At the PBEsol ΔSCF on r²SCAN+rVV10 geometries level, a Hf atom (in C4H14HfN3; bonded to 3 N, and to 2 N of the surface) of the adsorbed product of the step N-Hf(NMe2)3* + NH3 → N-Hf(NH2)(NMe2)2* + HNMe2 (earlier: Hf(NMe2)4 binds at N-H and loses NMe2 as HNMe2) on β-Si3N4 (0001) with surface densities of 6.0 nm⁻² for NH2 and 6.0 nm⁻² for NH (coverage 0.67 per nm²) (remark: not checked against measurements; the product may have lower forms; less sure for a transition metal in a compound) shows a ΔBE(Hf 4f7/2) vs. Hf bound to 4 N in Hf(NMe2)4(g) of -1.15 eV.

At the PBEsol ΔSCF on r²SCAN+rVV10 geometries level, a Hf atom (bonded to 4 Br, and to 2 O of the surface) of intact adsorbed HfBr4 on OH-terminated α-cristobalite SiO2(101) bearing 4.9 single Si–OH groups per square nanometer (coverage 0.61 per nm²) (remark: not checked against measurements; less sure for a transition metal in a compound) shows a ΔEB(Hf 4f7/2) relative to Hf bound to 4 Br in HfBr4(g) of -0.82 eV.

According to HSE06 ΔSCF on r²SCAN+rVV10 geometries, a Hf atom (in C2H7HfNO; bonded to O and N, and to 3 O of the surface) of the adsorbed product of the step (O)2Hf(NMe2)2* + H2O → (O)2Hf(NMe2)(OH)* + HNMe2 (earlier: Hf(NMe2)4 binds at O-H and loses NMe2 as HNMe2, then the grafted group loses NMe2 as HNMe2 to another O-H) on monoclinic HfO2(-111) hydroxylated to 2.3 bridged and 2.3 terminal OH groups/nm² (coverage 0.76 per nm²) (remark: its lab check passed, but had no case like this; the product may have lower forms; less sure for a transition metal in a compound) has a hafnium 4f7/2 core-electron binding energy shift (ΔCEBE) from the same level in the substrate of -0.37 eV.

At the r²SCAN ΔSCF on r²SCAN+rVV10 geometries level, a Hf atom (in C9H17HfN2; bonded to 2 N and 5 C, and to 2 O of the surface) of reacted HfCp(NMe2)3 (split into C9H17HfN2 (on Mo and O) and C2H6N (on Mo)) on Mo(110)-(2×1)-O (θ = 1/2, 3-fold hollow sites) (coverage 0.89 per nm²) (remark: not checked against measurements; other products may be lower; less sure for a transition metal in a compound) shows a core-level Hf 4f7/2 binding-energy shift (relative to Hf bonded to 3 N and 5 C in gaseous HfCp(NMe2)3, after adding the adsorbate-free surface's work function) of 0.66 eV, an initial-state part of the Hf 4f7/2 shift (relative to Hf bonded to 3 N and 5 C in gaseous HfCp(NMe2)3, after adding the adsorbate-free surface's work function) of 2.51 eV and a final-state (screening) part of the Hf 4f7/2 shift (relative to Hf bonded to 3 N and 5 C in gaseous HfCp(NMe2)3, after adding the adsorbate-free surface's work function) of -1.85 eV.

At the PBEsol ΔSCF on r²SCAN+rVV10 geometries level, a Hf atom (in Cl3Hf; bonded to 3 Cl, and to Si of the surface) of the adsorbed product of the step Si-H* + HfCl4 → Si-HfCl3* + HCl on Si(111), with one H on each top Si atom (coverage 0.87 per nm²) (remark: not checked against measurements; the product may have lower forms; less sure, as electrons probably drifted into a level that the hole pulls down; less sure for a transition metal in a compound) shows a ΔEB(Hf 4f7/2) relative to Hf bound to 4 Cl in HfCl4(g) of -2.44 eV.

According to RPBE ΔSCF on r²SCAN+rVV10 geometries, a Hf atom (bonded to 4 I, and to 4 Ir of the surface) of intact adsorbed HfI4 on adsorbate-free Ir (111) facet (coverage 0.98 per nm²) (remark: not checked against measurements; partly dissociated, with a bond stretched by over 18%; at best metastable, as a reacted form is lower; less sure for a transition metal in a compound) has a ΔBE(Hf 4f7/2) vs. Hf bonded to 4 I in gas-phase HfI4, after adding the work function Φ of the adsorbate-free surface of -2.21 eV.

According to HSE06 ΔSCF on r²SCAN+rVV10 geometries, a Hf atom (in C6H18HfN3; bonded to 3 N, and to O of the surface) of the adsorbed product of the step O-H* + Hf(NMe2)4 → O-Hf(NMe2)3* + HNMe2 on GaAs(110) with one OH adsorbed at each top-layer Ga site and one H at each top-layer As site (coverage 0.74 per nm²) (remark: not checked against measurements; the surface is metastable, as it has a lower form; the product may have lower forms; less sure for a transition metal in a compound) has a ΔBE(Hf 4f7/2) vs. Hf bound to 4 N in Hf(NMe2)4(g) of -0.34 eV.

At the PBEsol ΔSCF on r²SCAN+rVV10 geometries level, a Hf atom (in Cl3Hf; bonded to 3 Cl, and to 2 O of the surface) of the adsorbed product of the step O-H* + HfCl4 → O-HfCl3* + HCl on amorphous InGaZnO4 with 6.9 OH per nm² (coverage 0.86 per nm²) (remark: not checked against measurements; one small patch, and a learned potential made the glass; the surface is metastable, as it has a lower form; the product may have lower forms; less sure for a transition metal in a compound) shows a ΔEB(Hf 4f7/2) relative to Hf bound to 4 Cl in HfCl4(g) of -2.32 eV.

At the PBEsol ΔSCF on r²SCAN+rVV10 geometries level, a Hf atom (in C12H30HfN3; bonded to 3 N, and to 3 O of the surface) of the adsorbed product of the step O-H* + Hf(NEt2)4 → O-Hf(NEt2)3* + HNEt2 on hydroxylated α-Al2O3(0001) (15.3 bridging OH/nm²) (coverage 0.73 per nm²) (remark: not checked against measurements; the product may have lower forms; less sure for a transition metal in a compound) shows a core-level Hf 4f7/2 binding-energy shift (relative to Hf bonded to 4 N in gaseous Hf(NEt2)4) of -0.63 eV.

According to PBEsol ΔSCF on r²SCAN+rVV10 geometries, a Hf atom (in Cl3Hf; bonded to 3 Cl, and to 4 W of the surface) of the adsorbed product of the step HfCl4 → HfCl3* + Cl* on adsorbate-free W (110) facet (coverage 0.88 per nm²) (remark: not checked against measurements; the product may have lower forms; less sure for a transition metal in a compound) has a ΔBE(Hf 4f7/2) vs. Hf bonded to 4 Cl in gas-phase HfCl4, after adding the work function Φ of the adsorbate-free surface of -3.72 eV.